Simulation summary

[LAK with a full core hole on r2SCAN geometries] a-GaZnO (Ga:Zn = 2:1), O atom (neighbours Ga at 1.85 Å (which has 5 O), Ga at 1.94 Å (5 O), Ga at 1.97 Å (5 O)), defect-free, quenched sample 2, 1 eV broadening, energy scale calibrated to ZnO's measured peak (remark: such values missed their lab check; a learned potential made the glass): O K-edge onset energy (σ = 0.25 Mb) = 532.46 eV, O K-edge XAS centroid (528–548 eV) = 538.92 eV, X-ray absorption peak energy E_p (O K edge, 1st of 3 peaks) = 534.0 eV, energy of the 2nd of 3 maxima in the oxygen K-edge X-ray absorption spectrum = 539.3 eV, energy of the 3rd of 3 absorption maxima at the oxygen K edge = 542.5 eV
[DFT-HSE06] HfSiO4 (space group I41/amd), Al on Si's site next to N on O's site, charge +1, spin 1/2, about C1 symmetry, nucleus: N with 1 O at 1.43 Å, 1 Al at 1.94 Å and 1 Hf at 2.15 Å, part of the defect and with the most spin (remark: this charge is never the stable one): a_iso(¹⁴N) = 37.3 MHz, ¹⁴N anisotropic hyperfine constant b (A∥ = a + 2b) = 43.4 MHz, ¹⁴N quadrupole coupling constant e²qQ/h = -7.75 MHz, quadrupolar asymmetry parameter η_Q = 0.57, spin density integrated over the atom's Voronoi cell = 0.834 electrons, PAW-sphere s spin population of the atom = 0.024 electrons
[r2SCAN+rVV10] P42/nmc tetragonal Hf₀.₅Zr₀.₅O₂ containing 3.12% magnesium and 6.25% tantalum on the metal sites, stress-free, one quasi-random Zr15Hf14Ta2MgO64 cell (remark: the tetragonal cell is distorted, and is tetragonal only on average; the atoms moved further after the cell was relaxed, which leaves some stress): Mg effective coordination number = 5.1, mean interatomic distance from Mg to its bonded neighbors = 2.092 angstrom, O effective coordination number = 3.2, mean interatomic distance from O to its bonded neighbors = 2.126 angstrom
[RPBE] a single Na adatom on bare NiSi(010), in the setting Pnma, whose b is the shortest axis (remark: the same calculation in r2SCAN+rVV10 missed its lab check on metal adatoms; the thin slab distorts; the surface is metastable, as it has a lower form): ΔE_ads from the free atom (negative = exothermic) = -1.967 eV
[r2SCAN+rVV10//rev-vdW-DF2] HI adsorbed on Al/Cu-terminated η2-CuAl(001) (axes b < c < a) (remark: the same calculation in rev-vdW-DF2 missed its lab check; some starts fell apart, so it may be short-lived): adsorption energy E_ads (negative = bound) = -0.38 eV
[optB88-vdW//rev-vdW-DF2] decomposition of surface-bound CO₂ to surface-bound CO and oxygen adatom on Ir(100) (remark: not checked against measurements): reaction energy at infinite separation of the adsorbed species = -0.95 eV
[one-shot HSE06 on r2SCAN+rVV10 orbitals and geometries] Pca2_1 ZrO₂ (001) slab in vacuum (6 cation layers), polar axis c, 1×2 cell, with 2 × (OH⁻ added on the positive face and H⁺ added on the negative face), doped with 1 Nb for Zr and 1 N for O per 53 Å² cell, dopants in the outermost cation layer at the polarization's negative face (remark: the same calculation in r2SCAN+rVV10 missed its lab check): E_seg relative to the middle of the film (negative means favorable) = -1.213 eV per Nb
[optB86b-vdW on r2SCAN geometries] TaN (space group P6̄2m, No. 189), substitutional Ag on the Ta site (Ag_Ta), the lowest of the inequivalent sites, rich limits set by the pure elements or spontaneous vacancies, ignoring other compounds (remark: not checked against measurements; may not be converged with the cell's size): Ag impurity formation energy in the Ta-rich limit, referenced to bulk Ag = 4.45 eV, Ag impurity formation energy in the N-rich limit, referenced to bulk Ag = 1.77 eV
[DFT-r2SCAN] InGaZnO4 (R3m) with Re on 11.1% of the Zn sites (1.4×10²¹ cm⁻³), crystal with Ga and Zn in separate layers, periodic array of neutral dopants, at the undoped r2SCAN lattice, site symmetry 1, no spin-orbit coupling (remark: not checked against measurements; another form is close in energy, and other methods may prefer it): electron Fermi energy (E_F − E_c) with the donors replaced by host atoms and their electrons compensated by jellium = 1.344 eV
[DFT-r2SCAN] Ga_As defect near the interface between Al₂O₃ and As-terminated GaAs(001), 1.5 Å into the GaAs from interface 2, the lower As-terminated (001) face of GaAs against Al2O3, at a site bonded to 1 Al + 1 As + 2 Ga (remark: one site in one model; includes a wider rearrangement of the stack; not converged with the cell's size; the same calculation in HSE06 missed its lab check): spacing of the (q/q−1) and (q+1/q) charge transition levels, U_eff = ε(q/q−1) − ε(q+1/q), at q = +1 = 0.15 eV, spacing of the (q/q−1) and (q+1/q) charge transition levels, U_eff = ε(q/q−1) − ε(q+1/q), at q = 0 = 0.20 eV
[DFT-r2SCAN] beta-Ga2O3 (space group C2/m), Se on O's site, on the O site with 3 Ga neighbours at a mean 1.91 Å, net spin 1 μB at charge +1 and 0 μB at charge 0 (remark: one charge is never the lowest (negative U); such values missed their lab check): ΔE_rel at q = +1, initial geometry q = 0 = 0.77 eV, Huang–Rhys factor for lattice relaxation after the charge-state change 0 → +1, evaluated in charge state +1 = 24, effective phonon energy ħΩ in charge state +1, along the +1/0 configuration coordinate = 23 meV, ΔE_rel at q = 0, initial geometry q = +1 = 0.91 eV, Huang–Rhys factor for lattice relaxation after the charge-state change +1 → 0, evaluated in charge state 0 = 27, effective phonon energy ħΩ in charge state 0, along the +1/0 configuration coordinate = 26 meV
[B3LYP-D4/C-PCM with no outer waters] MoOCl₂(OH)₃²⁻ ion in water solution, distorted octahedral, doublet: O–H bond length for the most positively charged H = 0.971 angstrom, ZPVE = 114.3 kJ mol⁻¹, coordination number of molybdenum = 6
[ωB97M-V/C-PCM//B3LYP-D4] aqueous In-P scission with OH⁻ as the etching species (In(OH)₂(H₂O)-PH₂ cluster for InP), 2 further explicit waters, etchant at 1 mol/L, hydrolysis (remark: this method missed its lab check; the change with temperature is unreliable; the metal has fewer neighbors than in many solids, so may react far more easily than its film; the metal may hold too few waters; ωB97M-V's barriers on metals are below measured ones): log10 of the per-bond transition state theory rate in s⁻¹ at 80 °C in 1 M etchant = -3.2
[ωB97M-V/SMD//B3LYP-D4] NH₃-promoted Si–N hydrolysis of the silicon nitride model cluster Si(NHSiH₃)₂(NH₂)-NH₂ in water, 3 further explicit waters, etchant at 1 mol/L, associative path (remark: this method missed its lab check; ωB97M-V's Si-N barriers are far below those from measured etch rates): ΔG‡ component at 25 °C from the electronic energy in vacuum = -11.2 kJ mol⁻¹, implicit solvation contribution to the free energy barrier at 25 °C = 5.9 kJ mol⁻¹, zero-point energy contribution to the Gibbs free energy of activation at 25 °C = 12.5 kJ mol⁻¹, ΔH_therm contribution to ΔG‡(25 °C) = -8.5 kJ mol⁻¹, entropic barrier −TΔS‡ at 25 °C = 73.6 kJ mol⁻¹
[HSE06 on r2SCAN geometries] amorphous In-Ga-Zn-O (In:Ga:Zn = 3:2:1), H atom (of a hydroxyl; nearest O at 0.992 and 1.71 Å; its O has In at 2.17 Å (which has 6 O), In at 2.19 Å (6 O), In at 2.34 Å (5 O)) at interstitial H (charge -1; as a hydroxyl; nearest metals In at 2.5 Å, In at 2.6 Å, Ga at 2.6 Å, In at 2.6 Å and In at 2.8 Å) (remark: such values missed their lab check, which had only other elements; a learned potential made the glass; it may ionize in a larger cell; metals trap two of the electrons, and in HSE06 such forms are almost never as stable as charge +1): ²H quadrupolar coupling constant (C_Q) = 0.208 MHz, η_Q = 0.05
[r2SCAN+rVV10] SiOₓ glass (x = 1.5, simulated as Si₄₄O₆₆), reaction Si-O + H2 → Si-H + H-O of one molecule with one Si-O bond, at one 1.65 Å bond picked for a low product, with the attacked Si bonded to 2 O and 2 Si, and the leaving O to 2 Si at an angle of 153° to the bond, at the transition state (remark: the glass is a bond-switching model): Bader charge on the attacked Si atom = 1.78 e, Bader charge of the leaving oxygen = -1.51 e, Bader charge of the molecule's attacking hydrogen = -0.57 e, net Bader charge on the transferring H = 0.51 e
[r2SCAN+rVV10] ZrF₄(100) in the β phase, reaction Zr* + F* + iPrOH(g) → Zr(OiPr)* + HF(g) at a top Zr atom (originally bonded to 6 F), 1.54 nm² cell (remark: not checked against measurements): energy of reaction for ligand uptake = -0.18 eV
[r2SCAN+rVV10//rev-vdW-DF2] CH₃OH* dissociation to CH₃O* and H* on Ru(0001) with 1.9 preadsorbed methylcyclopentadienyl groups per nm², 1.59 nm² cell (remark: the same calculation in rev-vdW-DF2 missed its lab check on clean surfaces' barriers; any barrier to entering the layer is left out): transition-state level on the energy profile, with the gas-phase reactant as zero = -0.07 eV
[r2SCAN-D4//rev-vdW-DF2] solid Pd(C12H28NP2Te2)2 (C12H28NP2Te2 has SMILES CC(C)P(=[Te])(N=P([Te-])(C(C)C)C(C)C)C(C)C), molecular crystal, space group P-1, 1 formula unit per primitive cell (remark: the same calculation in rev-vdW-DF2 missed its lab check on differences between like compounds; melting and decomposition are ignored; this method overstates metal-organics' vapor pressures, on average over tenfold; a very soft mode may overstate the entropy and pressure): log10 vapour pressure (Pa) at 25 °C = -14.2, log10 vapour pressure (Pa) at 350 °C = 3.6, log10 vapour pressure (Pa) at 400 °C = 4.8, log10 vapour pressure (Pa) at 450 °C = 5.8, T_sub at a vapor pressure of 1 Torr = 571 K
[r2SCAN+rVV10] noncrystalline Ta₂O₅ surface with 4.7 OH per 100 Å², etch step *Ta + *OH + HF(g) + NH3(g) → *Ta-F + H2O(g) + NH3(g) (HF turning OH into H2O, with NH3 as the proton's relay), at a site with one Ta that starts bonded to O at 1.88, O at 1.89, O at 1.90, O at 1.91 and O at 2.05 Å, 1.27 nm² cell (remark: one patch of a glass that a learned potential made; the saddle covers only a later part of the step; the surface is metastable, as it has a lower form): outward dipole moment of the cell at the TS relative to the unreacted surface = 0.18 e Å
[r2SCAN-D4//ωB97X-D3(BJ)] gas-phase reaction Ni(tmeda)Cl₂ + SiH(CH₃)₃ → NiH(tmeda)Cl + SiCl(CH₃)₃, tmeda: tetramethylethylenediamine (remark: not checked against measurements): 298 K activation enthalpy for the triplet channel measured from the separated-reactant asymptote = 72.3 kJ mol⁻¹
[HSE06 ΔSCF on r2SCAN+rVV10 geometries] fluorinated m-HfO₂(1̄11) at a coverage of 18.3 F atoms nm⁻², C atom (bonded to 3 H and C; C-C 1.54 Å; one of 2 alike) of intact adsorbed AlEt3, coverage 0.76 per nm² (remark: its lab check passed, but had no case like this; the surface is metastable, as it has a lower form; partly dissociated, with a bond stretched by over 18%; a bond of the surface opens): C 1s binding energy (referenced to the vacuum level of the adsorbate-free surface, calibrated to one measured line) = 290.35 eV
[r2SCAN on HSE06 geometries] cubic Y2O3 (space group Ia-3), Hf on Y's site, charge 0, spin 1/2, on the Y site with 6 O at a mean 2.28 Å, about C1 symmetry, nucleus: Y with 6 O at 2.27 to 2.36 Å, 3.82 Å from the atom with the most spin: spin density integrated over the atom's Voronoi cell = 0.121 electrons
[rev-vdW-DF2//r2SCAN+rVV10] SiH₂I₂ on an a-Al₂O₃ slab with a surface density of 7.2 F per nm², coverage 0.90 per nm², intact (remark: not checked against measurements; one small patch, and a learned potential made the glass; the surface is metastable, as it has a lower form): adsorption energy (negative if bound) = -0.75 eV
[ωB97X-D3(BJ) (ωB97X-V for some structures)] gas-phase metathesis of WBr₅ with SiH₃N(CH₃)₂ to form W(N(CH₃)₂)Br₄ and SiH₃Br: ΔS‡ (298 K, 1 bar, doublet path, vs. separated reactants) = -216.5 J/(mol K), zero-point energy correction to the activation enthalpy from separated reactants (doublet pathway) = 8.0 kJ mol⁻¹
[r2SCAN+rVV10] Ni substituting for Ti at the coincidence interface of C54 TiSi2(001) with two sheets of graphene, one solute atom per 0.59 nm², matched at 1:4 surface cells, rotated by 0.1°, graphene strained by -2.8% and -3.4%, with a the shortest axis and c the longest (remark: the same calculation in r2SCAN missed its lab check; an idealized interface, with no sites tried inside the graphene; the fracture surfaces are metastable): Rice-Wang ΔW_sep per solute, solute retained on the cleaved TiSi₂ surface (< 0 embrittling) = -0.69 eV, change in ideal work of separation per unit area on solute segregation, solute remaining on the TiSi₂ surface = -0.19 J/m^2
[r2SCAN+rVV10] Nb adatom on a free-standing h-BN monolayer with a 21.8° 5-7 grain boundary with N-N bonds, where it lands from above: QTAIM charge of Nb = 0.23 e, μ_Nb (Hirshfeld) = 4.28 μ_B, net spin moment = 5 μ_B, d_min(Nb–N) = 2.32 angstrom
[RPBE on r2SCAN geometries] initially clean buckled-dimer Si(100)-p(2×2) with 10.2 Cl atoms added per nm², one impact of a neutral 35 eV Ar atom, incident along the normal, aimed at a point 0.1 Å from the middle of the widest gap between the top atoms, on a line that passes 0.29 Å from Cl 1.1 Å below the top and 0.60 Å from Si 3.0 Å below the top, slab at 0 K (remark: not checked against measurements; one trajectory, not a mean): post-impact energy of the relaxed slab and all species leaving it, kinetic energy excluded, with respect to the original slab and the isolated projectile = 5.65 eV
[r2SCAN-D4//ωB97X-D3(BJ)] product complex of the gas-phase protolysis Co(Me-amd)2 + HCOOH → Co(Me-amd)(HCOO) + HMe-amd, quartet; HMe-amd: N,N'-dimethylacetamidine, Me-amd: N,N'-dimethylacetamidinate (remark: not checked against measurements): enthalpy at 298 K with respect to the infinitely separated reactants = -132.8 kJ mol⁻¹
[r2SCAN on HSE06 geometries] wurtzite AlN (space group P63mc), Ge on Al's site next to Ti on Al's site, charge -1, spin 1/2, about Cs symmetry, nucleus: Al with 4 N at 1.86 to 1.90 Å, 3.32 Å from the atom with the most spin, mean of 2 alike (remark: the isotropic part lacks core polarization): ²⁷Al Fermi contact coupling A_iso = 19.1 MHz, ²⁷Al dipolar hyperfine coupling b (A_∥ = a_iso + 2b) = 1.32 MHz
[DFT-r2SCAN] amorphous In-Ga-Zn-O (In:Ga:Zn = 1:4:1), O atom (bonded to 3 Ga; 2.71 Å from the defect) at interstitial H (charge +1; as a hydroxyl; nearest metals Ga at 2.3 Å, In at 2.5 Å, In at 2.5 Å, Ga at 2.6 Å and Ga at 2.8 Å) (remark: such values missed their lab check; a learned potential made the glass): ¹⁷O NMR quadrupolar coupling parameter C_Q = 6.19 MHz, η_Q = 0.25
[RPBE//rev-vdW-DF2] reaction Al(Cp)* → Al* + (Cp)* on Al-terminated NiAl(100) (remark: this method puts whole depositions too far uphill; an adsorbate's ring lies on the surface, and has nearly left its metal): reaction energy at infinite separation of the adsorbed species = -1.07 eV